{"formula": "p(2×1)-O/Mo(110) (0.5 ML, threefold hollow)", "case": "F atom (bonded to C; one of 3 alike) of intact adsorbed hexafluorobutadiene, adsorbate coverage of 0.89 per nm²", "xc": "r2SCAN ΔSCF on r2SCAN+rVV10 geometries", "remark": "not checked against measurements; a bond of the surface opens", "shift in fluorine 1s binding energy, referred to the vacuum level by adding the adsorbate-free surface's work function, from that of C-bonded F lying 1.31 Å from its heavy neighbor in C₄F₆ vapor [eV]": -3.70, "initial-state part of the F 1s shift (relative to F bonded to C in gaseous C4F6, 1.31 Å from its heavy neighbour, after adding the adsorbate-free surface's work function) [eV]": -0.89, "final-state (screening) part of the F 1s shift (relative to F bonded to C in gaseous C4F6, 1.31 Å from its heavy neighbour, after adding the adsorbate-free surface's work function) [eV]": -2.81}
{"formula": "gas-phase reaction GeCl3(NEt2) → GeHCl3 + EtN=CHMe", "xc": "r2SCAN-D4//PBE0-D3(BJ)", "remark": "not checked against measurements", "ΔH_rxn at 298 K [kJ/mol]": 94.8}
{"formula": "gas-phase reaction GeCl2(thf) → GeCl2 + THF", "case": "thf: tetrahydrofuran", "xc": "a collision-limit estimate on r2SCAN-D4//PBE0-D3(BJ)", "remark": "not checked against measurements", "log10 of the upper limit to the high-pressure-limit rate constant (s⁻¹) at 200 °C": 9.9, "log10 of the upper limit to the high-pressure-limit rate constant (s⁻¹) at 300 °C": 11.4, "log10 of the upper limit to the high-pressure-limit rate constant (s⁻¹) at 400 °C": 12.4}
{"formula": "NbSi₂", "sg": "P6₂22", "case": "Si-rich by 0.2 at.%", "xc": "r2SCAN + dilute-defect thermodynamics", "remark": "this method missed its lab check on diffusion in compounds", "Ea,eff for V_Si-mediated diffusion along [001] at 300 °C (formation + migration) [eV]": 4.36, "Q_eff ∥ c (300 °C, Nb antisite-vacancy pair, formation + migration) [eV]": 10.46, "c-axis effective activation energy for diffusion mediated by Nb interstitials at 300 °C, E_f + Em [eV]": 9.11, "c-axis effective activation energy for diffusion mediated by Si interstitials at 300 °C, E_f + Em [eV]": 2.64}
{"formula": "HfO₂", "sg": "P2₁/c", "case": "monoclinic baddeleyite, a < b < c, β = 100°, under uniaxial compressive stress along [010]", "xc": "RPBE", "true compressive stress at 0.8% compression [GPa]": 2.02, "true compressive stress at 2% compression [GPa]": 4.98, "true compressive stress at 4% compression [GPa]": 10.0, "true compressive stress at 5% compression [GPa]": 12.5, "true compressive stress at 6% compression [GPa]": 15.1, "true compressive stress at 7% compression [GPa]": 17.1}
{"formula": "the first intermediate in the aqueous cleavage of the Si-Si bond of Si(BH3⁻)(SiH3)(OH)-SiH3 (a cluster model of silicon with boron) by OH⁻", "case": "3 further explicit waters, etchant at 1 mol/L, associative path; at this point: adduct", "xc": "B3LYP-D4/C-PCM", "remark": "continuum solvation is poor at so high a charge", "interatomic distance r(Si-Si) for the bond to the departing group [Å]": 2.564}
{"formula": "gas-phase reaction Pt(C2H4)(CO)3 → Pt(CO)3 + C2H4", "xc": "PBE0-D3(BJ)", "remark": "not checked against measurements", "BDE_298 [kJ/mol]": 32.7, "reaction entropy ΔSr (298 K, 1 bar) [J/(mol K)]": 138}
{"formula": "4H-SiC", "case": "boron-oxygen pair (B_C–Oᵢ), 4H polytype, charge +1, Cs symmetry, local vibrational mode: the 4th highest of 4, in a phonon gap", "xc": "r2SCAN meta-GGA", "remark": "its lab check passed, but had no case like this", "vibrational frequency in the harmonic approximation [1/cm]": 655, "harmonic wavenumber (¹³C in place of ¹²C at a nearby C) [cm-1]": 648}
{"formula": "conversion of adsorbed Cu(acac)2 and adsorbed O to adsorbed Cu(CH₃C(O)CHC(CH₂)O)(acac) and adsorbed OH on Cu(111)", "case": "acac: acetylacetonate", "xc": "r2SCAN+rVV10//rev-vdW-DF2", "remark": "this method puts whole depositions too far uphill", "reaction energy for separately adsorbed reactants and products [eV]": -0.64}
{"formula": "polar orthorhombic (Pca21) Hf0.5Zr0.5O2 with La on 6.25% of the cation sites and compensating vacancies on 1.56% of the O sites", "case": "(111) film at -3% biaxial strain, one quasi-random Hf15Zr15La2O63 cell", "xc": "r2SCAN+rVV10", "effective coordination number (ECN) of O": 3.3, "average first-shell bond length of O [Å]": 2.119}
{"formula": "SiO₂ film on the Si(001) substrate in model 3", "case": "Si atom (bonded to 3 Si at 2.31 to 2.34 Å; 0.0 Å from the defect's centre; 1.1 Å into the Si from the interface) at a Si dangling bond (backed by three Si, a model of the Pb1 centre) (charge 0; spin moment 1 μB; 1.1 Å into the Si from the interface) in a stack", "xc": "HSE06 hybrid DFT", "remark": "one small model of the interface", "ground-state intrinsic atomic orbital charge q_IAO of Si [e]": -0.11}
{"formula": "a-Ta₂O₅ slab with 4.7 surface OH per nm²", "case": "reaction [C4H9O3P]H* + HfCl4 → [C4H9O3P]HfCl3* + HCl at a full inhibitor layer of butylphosphonic acid (bound by BuPO3H2 + OH* → PC4H10O3* + H2O; 4.7 per nm²), less one molecule per cell,, surface cell area 1.27 nm², p = 10 Pa", "xc": "transition-state theory on optB88-vdW//r2SCAN+rVV10", "remark": "not checked against measurements; from a constrained structure, not a true saddle; one patch of a glass that a learned potential made; the products lie above the transition state; the reference layer relaxed to a lower form; the slab has a lower form; with estimated vibrations", "Arrhenius activation energy of the reaction from the adsorbed state at 250 °C [eV]": 0.52, "log10 k_fwd (k_fwd in s⁻¹, adsorbed reactant) at 250 °C": 8.1, "log10 of the fraction of impinging molecules that react at 250 °C": 0.0}
{"formula": "sapphire (Al₂O₃)", "case": "aluminum vacancy (V_Al), charge +3, spin 2, about C1 symmetry, nucleus: O with 4 Al at 1.87 to 1.99 Å, 2.31 Å from the atom with the most spin", "xc": "r2SCAN on HSE06 geometries", "remark": "a lower, rearranged state exists; the state is in doubt; the ground state is unsure; in a test radical the isotropic part was over 25% off the all-electron value", "isotropic ¹⁷O HFCC [MHz]": -8.03, "electron–nuclear dipolar coupling constant T for ¹⁷O (A∥ = A_iso + 2T) [MHz]": -6.24}
{"formula": "SiMe3(NMe2) adsorbed on bare CoSi2(111), ending in a Si-Co-Si trilayer", "case": "non-dissociative adsorption, θ = 0.91 nm⁻²", "xc": "rev-vdW-DF2", "remark": "not checked against measurements", "Ead (negative values indicate attraction to the surface) [eV]": -0.96}
{"formula": "the gas-phase dissociation SiHClBr⁻ → SiHBr⁻ + Cl", "xc": "ωB97M-V//ωB97X-D3(BJ)", "remark": "not checked against measurements", "energy of dissociation at 0 K [eV]": 4.58}
{"formula": "H-terminated Si(110) (apart from the reaction site)", "case": "band of the Si-B stretch of BH2 bonded to Si (mixed with the motion of the slab's own bonds; one mode per cell) at the reacting site after the step BH3(g) → BH2* + H* (at two bonded surface atoms (bare Si and bare Si)), lateral cell size 1.3 nm²", "xc": "DFT (PBEsol)", "remark": "not checked against measurements; the product may have lower forms", "IIR per cell (E ⊥ surface) [km/mol]": 0.1}
{"formula": "conversion of [Ag(H₂O)₅]⁺ plus C₆H₅N₃ to [Ag(C₆H₅N₃)(H₂O)₃]⁺ plus 2 H₂O in aqueous medium", "case": "ligand, in any protonation state: benzotriazole", "xc": "DLPNO-CCSD(T)/CBS//B3LYP-D4 plus ωB97M-V/SMD solvation with no outer waters", "remark": "the same calculation in ωB97M-V/SMD missed its lab check; the method's mean absolute error on like measurements is 9.5 log units; a structure keeps a stray imaginary mode", "log K for binding at 25 °C": 0.5}
{"formula": "InGaZnO₄ with an amorphous structure", "case": "O atom (bonded to 1 In, 1 Ga and 2 Zn; 3.36 Å from the defect) at an O vacancy (charge +2; the missing O was bonded to 1 In, 1 Ga and 1 Zn; nearest metals Ga at 2.1 Å, Zn at 2.1 Å, In at 2.5 Å, Ga at 3.0 Å and Zn at 3.4 Å)", "xc": "r2SCAN meta-GGA", "remark": "not checked against measurements; a learned potential made the glass; without the cell's charged background, about 0.2 eV higher per unit of positive charge; with the core hole its sign may differ", "initial-state contribution to the O 1s binding energy shift from the average over O atoms in the defect-free film [eV]": 0.27, "initial-state chemical shift of the O 1s XPS binding energy from the same atom's defect-free value [eV]": 0.14}
{"formula": "wurtzite AlN with Gd on 41.7% of the cation sites", "case": "stress-free, one quasi-random Al28Gd20N48 cell, single domain", "xc": "DFT-LDA", "remark": "the same calculation in r2SCAN+rVV10 missed its lab check", "d33 [pm/V]": 22.5, "d31 [pm/V]": -10.3, "d15 [pm/V]": -7.8, "effective piezoelectric coefficient d33,f of a clamped film along c [pm/V]": 10.04}
{"formula": "gas-phase DEA reaction VO(OH)₃ + e⁻ → V(OH)₃⁻ + O", "xc": "B2GP-PLYP-D3(BJ)//ωB97X-D3(BJ)", "remark": "not checked against measurements", "thermochemical threshold Eth(0 K) [eV]": 5.90}
{"formula": "GeH(GeH₃)(OH)-GeH₃ + H₂O₂ reaction in water (Ge–Ge bond oxidation, Ge cluster model)", "case": "reactants plus 3 explicit H2O, etchant conc. 1 M, multistep oxidative route", "xc": "ωB97M-V/C-PCM//B3LYP-D4", "remark": "this method missed its lab check; ωB97M-V's barriers for Ge and SiGe are far above those from measured etch rates", "Gibbs energy of activation at 25 °C taken as the largest increase from the reactants or any preceding minimum [kJ/mol]": 153.0, "log10 of the per-bond transition state theory rate in s⁻¹ at 25 °C in 1 M etchant": -14.0}
{"formula": "Gd-doped layered hexagonal GaN (8.33% of cation sites, layers held flat)", "case": "wz (0001) in-plane lattice, ε∥ = -2%, 1 SQS, Ga₄₄Gd₄N₄₈", "xc": "HSE06 on r2SCAN+rVV10 geometries", "remark": "not checked against measurements", "energy difference from the wurtzite film, E − E_film(wurtzite) [meV per formula unit]": 575.9}
{"formula": "amorphous 2:2:1 indium-gallium-zinc oxide", "case": "In atom (with a share of the trapped electrons; neighbours O at 2.10, 2.12, 2.32 and 2.40 Å; nearest metal In at 2.77 Å; 2.47 Å from the defect) at interstitial H (charge -1; as a hydroxyl; nearest metals In at 2.5 Å, In at 2.7 Å, Ga at 2.8 Å, In at 2.8 Å and In at 2.9 Å)", "xc": "r2SCAN ΔSCF", "remark": "not checked against measurements; a learned potential made the glass; metals trap two of the electrons, and in HSE06 such forms are almost never as stable as charge +1; without the cell's charged background, about 0.2 eV higher per unit of positive charge", "In 3d chemical shift in binding energy, referenced to the average of all In sites in the defect-free film [eV]": -0.34}
{"formula": "zinc-blende AlAs", "sg": "F-43m", "case": "interstitial W", "xc": "r2SCAN with HSE06 band edges", "remark": "a lower state may be missing", "zero-phonon line for hole capture in charge state 0 [eV]": 1.13, "lattice reorganization energy λ (h⁺ capture, initial q = 0) [eV]": 0.19, "average phonon energy ⟨ħω⟩ for hole trapping at a defect of charge 0 [meV]": 36, "S (Huang–Rhys, lower bound) for h⁺ capture at q = 0": 5.2, "ΔEb (classical, nonradiative hole capture, q = 0) [eV]": 1.17, "FWHM at 300 K of the luminescence from hole capture by a centre of charge 0 [eV]": 0.25}